Simulation summary

Task: estimate the r2SCAN result for Ge2BiSb3Te8 in #6 (remark: doubtful: it includes the strain energy of another functional's geometry).
Answer: formation energy per atom -0.11 eV/atom

Q: What does PBE+D3 give for the neutral N self-interstitial in β-Ge3N4 (28-atom supercell)?
A: The computed energy of the lowest unoccupied state relative to the highest occupied state is 0.701 eV.

Q: What does HSE06 give for substitutional Si on the N site (site 2 of 6) in AlInN2 in #156 (1 out of 18)?
A: The total magnetization of the cell is 1.001 μ_B and the maximum site-projected spin moment is 0.199 μ_B.

Q: What does rVV10 give for substitutional Li on the Ge site (site 1 of 2) in ScGe2SbTe5 in #156 (with 7.14% lithium)?
A: The a-axis lattice constant is 4.272 angstrom, the unit cell dimension c is 17.36 angstrom, the average of the 6 shortest interatomic distances from the doping site is 3.026 angstrom and the relative variation of the volume per atom is -0.142 %.

Q: What does PBEsol give for the (100) surface of Al3P2As in I-4m2 (7.9 Å film) (remark: doubtful: it includes the strain energy of another functional's geometry)?
A: The surface energy γ is 0.91 J/m^2.

Q: What does r2SCAN give for P-AlTi3C?
A: The a-axis lattice constant is 4.170 angstrom.
Measurements on AlTi3C (Pm-3m) find a = 4.156 Å (perovskite).

Task: estimate the PBE result for the (111) surface of Al3Ni in Pm-3m (6.7 Å film).
Answer: average nearest-neighbor distance 2.637 angstrom, film thickness (nucleus to nucleus) 4.594 angstrom and shortest interatomic distance d_min 2.563 angstrom

Q: What does PBE give for the WNb3(110) surface in #225 (6.9 Å slab)?
A: The average nearest-neighbor distance is 2.780 angstrom, the film thickness (nucleus to nucleus) is 4.614 angstrom and the shortest interatomic distance d_min is 2.735 angstrom.